Calculated properties

Q: What does RPBE//rev-vdW-DF2 give for an adlayer of dmpd on Ru(10-11) (0.93 nm² cell, dmpd: 2,4-dimethylpentadienyl) (remark: not checked against measurements)?
A: The mean formation energy per adsorbate (1.1 per nm², against CH4(g) and H2(g)) is 6.64 eV and the mean formation energy per adsorbate (2.2 per nm², against CH4(g) and H2(g)) is 7.35 eV.

Q: What does HSE06 on r2SCAN geometries give for a Ga atom (bonded to 5 O; 3.77 Å from the defect) at interstitial H (charge -1; as H on metal; nearest metals Zn at 1.6 Å, Zn at 1.7 Å, Zn at 2.9 Å, Ga at 3.0 Å and Zn at 3.2 Å) in amorphous ternary oxide containing gallium and zinc in a mole ratio of 1 to 2 (remark: such values missed their lab check; a learned potential made the glass; usually not the lowest form at this charge)?
A: The quadrupole coupling C_Q of ⁷¹Ga is -13.9 MHz.

Task: estimate the r2SCAN+rVV10 result for the reaction Zn-O + H2O → Zn-OH + H-O of one molecule with one Zn-O bond in amorphous Zn2SiO4 (at one 1.96 Å bond picked as typical, with the attacked Zn bonded to 4 O, and the leaving O to 1 Si and 2 Zn at angles of 113° and 121° to the bond, in the product) (remark: a learned potential made the glass; other bonds change too).
Answer: Bader charge of the attacked Zn 1.37 e, Bader charge of the leaving O -1.46 e, Bader charge of the molecule's O -1.27 e and Bader charge of the transferred H 0.66 e

Task: estimate the harmonic transition-state theory on RPBE//rev-vdW-DF2 result for the reaction Mo(CH2CHCH2)Cp(CO)2* → Mo(cyclo[CCHCHCHCH])(CH2CHCH2)(CO)2* + H* on Mo(110) precovered with 1.7 CH2CHCH2 per nm² (1.75 nm² cell) (remark: an adsorbed state may be short-lived; may be too fast, as any rise to the separated fragments isn't counted).
Answer: log10 of the forward rate constant in s⁻¹ (200 °C) -1.2, log10 of the forward rate constant in s⁻¹ (300 °C) 1.2 and log10 of the forward rate constant in s⁻¹ (400 °C) 2.9

Q: What does DD-PBE0 on HSE06 geometries give for a substitutional Ni atom (Ni_Si) in Si (charge +1, spin 1/2, about C3v symmetry, nucleus: Ni with 4 Si at 2.28 to 2.29 Å, part of the defect and with the most spin) (remark: transition-metal guests' couplings missed their lab check; sensitive to the k-mesh; much of the isotropic part may be the PAW potential's error; rough, as it's sensitive to the k-mesh; the orbital term is left out, and may be large)?
A: The isotropic ⁶¹Ni hyperfine coupling a is 4.98 MHz.

Q: What does RPBE//rev-vdW-DF2 give for CCHCHCCHCHC_ads on rhodium (211) (remark: the same calculation in rev-vdW-DF2 missed its lab check)?
A: The formation energy (against CH4(g) and H2(g)) is 8.62 eV.

Task: estimate the CCSD(T)//PBE0-D3(BJ) result for the gas-phase reaction Sc(tBu)3 → ScH(tBu)2 + Me2C=CH2 (remark: not checked against measurements; the saddle lies below the separated products).
Answer: activation enthalpy at 298 K (one step) 68.7 kJ/mol

Q: What does PBE0-D3(BJ) give for gaseous SbMe2(NiPr2)?
A: The Sb-C distance (centre to ligand) is 2.159 Å, the Sb-N distance (centre to ligand) is 2.028 Å, the intrinsic atomic orbital charge on the central Sb is 0.86 e and the Bader charge on the central Sb is 1.28 e.

Task: estimate the r2SCAN meta-GGA result for off-center substitutional Cl at the Au site in monoclinic AuAl [P21/m] (the 2e Au site whose nearest neighbor is Al at 2.61 Å, cell with β = 92°).
Answer: relaxation volume (240-site supercell) 7.4 Å³, distance from the defect atom to the nearest Al atom 2.30 Å, displacement of the Cl defect atom from the center of its site 0.99 Å and Bader charge of the Cl defect atom -1.05 e

Q: What does r2SCAN meta-GGA give for interstitial Pt (Pt_i) in GaN (charge 0)?
A: The Bader charge of Ga (one atom 4.6 Å from the defect's centre) is 1.61 e and the Bader charge of Ga (one atom 4.8 Å from the defect's centre) is 1.60 e.

Task: estimate the DD-RSH-CAM result for Ta incorporated on the Al sublattice (Ta_Al) in AlN.
Answer: highest stable charge 2 e and lowest stable charge -1 e

Q: What does r2SCAN meta-GGA give for a Ga atom (neighbours O at 1.76, 1.77 and 1.80 Å; nearest metal Ga at 3.07 Å; 2.54 Å from the defect) at an O vacancy (charge +2; the missing O was bonded to 1 In, 1 Ga and 1 Zn; nearest metals Zn at 1.9 Å, In at 2.2 Å, Ga at 2.5 Å, Ga at 3.2 Å and Ga at 3.3 Å) in a-InGaZnO4 (low density, 4.75 g/cc) (remark: not checked against measurements; a learned potential made the glass; without the cell's charged background, about 0.2 eV higher per unit of positive charge; with the core hole its sign may differ)?
A: The initial-state Ga 1s binding-energy shift (relative to its element's mean in the defect-free film) is 0.93 eV and the initial-state Ga 1s binding-energy shift (relative to the same atom without the defect) is 1.49 eV.

Q: What does r2SCAN+rVV10 give for the etch step *Ni + *OH + HBr(g) → *Ni-Br + H2O(g) (HBr turning OH into H2O; once the site has reacted with 1 HBr) on adsorbate-free NiO(100) (1.38 nm² cell) (remark: no Hubbard U)?
A: The Bader charge of the reacting O atom at the transition state is -1.26 e, the Bader charge of the reacting Br atom at the transition state is -0.42 e and the Bader charge of the reacting H atom at the transition state is 0.38 e.

Task: estimate the ωB97M-V//r2SCAN+rVV10 result for the reaction Hf(NMe2)4 → HfC8H24N4(H)* (in which the surface's O-H bond parts, with what it took from the surface in brackets; Hf(NMe2)4 = tetrakis(dimethylamido)hafnium) at a full inhibitor layer of bis(dimethylamino)dimethylsilane (bound by SiMe2(NMe2)2 + H* → SiC4H12N* + C2H7N; 1.7 per nm²), less one molecule per cell, on a-HfO2 (6.7 OH/nm²) (1.19 nm² cell) (remark: not checked against measurements; one patch of a glass that a learned potential made; other bonds change too).
Answer: transition-state energy (relative to the separated reactants) -1.48 eV, shift of the transition-state energy by the inhibitor (inhibited less uninhibited surface, each at its best site) 1.17 eV and reaction energy (from the separated reactants to the adsorbed products) -3.44 eV

Task: estimate the r2SCAN+rVV10 result for the reaction O-H* + Mo(C6H6)2 → O-Mo(C6H6)(C6H6·H)* on Cu2O(100) with 5.6 bridging OH per nm² (a model of copper's native oxide) (1.43 nm² cell).
Answer: length of the new H-C bond in the product 1.10 Å and length of the new Mo-O bond in the product 2.12 Å

Q: What does ωB97M-V//PBE0-D3(BJ) give for the gas-phase reaction SiH3(nPr) → SiH3 + nPr?
A: The bond dissociation enthalpy at 298 K is 360.2 kJ/mol, the Gibbs energy of reaction at 298 K and 1 bar is 308 kJ/mol, the Gibbs energy of reaction at 500 K and 1 bar is 271 kJ/mol and the Gibbs energy of reaction at 700 K and 1 bar is 236 kJ/mol.

Q: What does PBE0-D3(BJ)/SMD//B3LYP-D4 with 12 explicit outer waters give for the aqueous-phase deprotonation step [Pd(OH)4(H2O)2] → [Pd(OH)5(H2O)]⁻ + H⁺ (remark: the same calculation in ωB97M-V/SMD missed its lab check; the method's mean absolute error on like measurements is 2.2 log units)?
A: The pKa at 25 °C is 4.3.

Q: What does HSE06 ΔSCF on r2SCAN+rVV10 geometries give for a surface Ga atom (bonded to 3 As, and to O of the adsorbate; 0.5 Å below the adsorbate-free surface's top heavy atom) beside intact adsorbed MeOH on bare GaAs (110) substrate (coverage 0.74 per nm²) (remark: its lab check passed, but had no case like this; its calibration, in a metal, may not carry over)?
A: The core-level Ga 2p3/2 binding energy (from the vacuum level of the adsorbate-free surface, calibrated to one measured line) is 1122.04 eV.

Task: estimate the B2GP-PLYP-D3(BJ)//ωB97X-D3(BJ) result for the gas-phase dissociative electron attachment e⁻ + InH(NMe2)2 → In(NMe2)2⁻ + H (remark: not checked against measurements).
Answer: thermochemical threshold energy at 0 K 0.86 eV

Q: What does r2SCAN meta-GGA give for interstitial Fe (Fe_i) in cubic C [Fd-3m] (in the lowest form on its migration path) (remark: a rival form or path lies close; this method missed its lab check)?
A: The relaxation volume (charge 0) is 15.6 Å³.

Task: estimate the transition-state theory on r2SCAN+rVV10 result for the reaction S (adatom) + Si (top layer) → S (top layer) + Si (adatom) (an adatom's exchange into the top layer) on 2×1-reconstructed clean Si(001) surface at −3.0% biaxial in-plane strain (2.22 nm² cell) (remark: not checked against measurements).
Answer: log10 of the rate constant of crossing the barrier in s⁻¹ (400 °C) 1.3, log10 of the rate constant of crossing the barrier in s⁻¹ (600 °C) 4.0, log10 of the rate constant of crossing the barrier in s⁻¹ (800 °C) 5.7 and log10 of the rate constant of crossing the barrier in s⁻¹ (1000 °C) 6.8

Task: estimate the LAK result for O on N's site in a stack of monoclinic HfO2(010) between TiN(001) electrodes with 7.5 more O per nm² (in the electrode's outer plane at interface 1, at a site bonded to 5 Ti, 9.4×10¹³ per cm²) (remark: one site in one model; only its sign was checked against measurements).
Answer: shift of the electron barrier (positive if the effective work function rises) 0.00 eV

Q: What does r2SCAN ΔSCF on r2SCAN+rVV10 geometries give for a C atom (bonded to 3 H and Bi; one of 3 alike) of gaseous trimethylbismuth (BiMe3) (isolated molecule) (remark: its lab check passed, but lacked some of these elements)?
A: The core-level C 1s binding energy (from the vacuum level, calibrated to one measured line) is 289.49 eV, the core-level C 1s binding-energy shift (relative to C bonded to 4 H in gaseous CH4) is -1.35 eV, the initial-state part of the C 1s shift (relative to C bonded to 4 H in gaseous CH4) is 0.16 eV and the final-state (screening) part of the C 1s shift (relative to C bonded to 4 H in gaseous CH4) is -1.51 eV.

Task: estimate the optB88-vdW//rev-vdW-DF2 result for Al(CH3)3(ads) on (Al,Ni)-terminated NiAl(110) with Cl preadsorbed at 7.5 nm⁻² (0.94 nm² cell) (remark: a rough estimate, and no saddle).
Answer: energy to press the molecule through the layer, relative to the gas 0.13 eV